## BF6P [P212121, No. 19], (211) facet
r²SCAN+rVV10 results
surface energy per unit area: 0.1 J/m^2

## NiFe3 [Pm-3n, No. 223], (221) facet
DFT (r2SCAN) results
surface energy per unit area: 2.4 J/m^2

## BiMg2BaSb [Pnma, No. 62], (201) facet
DFT (r2SCAN) results
surface energy per unit area: 0.6 J/m^2

## Bi3CuLa5 [P63/mcm, No. 193], (0001) facet
DFT-PBEsol results
surface energy per unit area: 0.9 J/m^2

## Y2Lu2C3 [I213, No. 199], (321) facet
DFT (r2SCAN) results
remark: may be polar
surface energy per unit area: 1.6 J/m^2

## LiRhCuSb [P4/nmm], (103) surface
DFT-PBEsol results
surface energy per unit area: 0.9 J/m^2

## Sc6PtN4 [I4/mmm, No. 139], (001) facet
DFT (r2SCAN) results
surface energy per unit area: 1.4 J/m^2

## Rb3ReO5 [P21/c], (100) surface
DFT (r2SCAN) results
surface energy per unit area: 0.2 J/m^2

## SnGa2MgN4 [I-42m, No. 121], (110) facet
DFT (r2SCAN) results
surface energy per unit area: 1.9 J/m^2

## Al3Tc3Zr2Sc4 [P-3m1, No. 164], (10-10) facet
DFT (r2SCAN) results
surface energy per unit area: 2.0 J/m^2

## MgTiN2 [I-42d], (101) surface
r²SCAN+rVV10 results
surface energy per unit area: 2.5 J/m^2

## SnNb12Ge3 [R-3c, No. 167], (0001) facet
DFT (r2SCAN) results
surface energy per unit area: 2.1 J/m^2

## C40 NbSi2, (11-20) facet
DFT (r2SCAN) results
surface energy per unit area: 2.2 J/m^2

## Pt6TaHf2 [Cmcm, No. 63], (100) facet
DFT (r2SCAN) results
surface energy per unit area: 1.9 J/m^2

## Mo2O3 [R-3c], (10-17) surface
r²SCAN+U results
surface energy per unit area: 1.9 J/m^2

## MnAlGe [Imm2], (11-1) surface
DFT (r2SCAN) results
surface energy per unit area: 0.9 J/m^2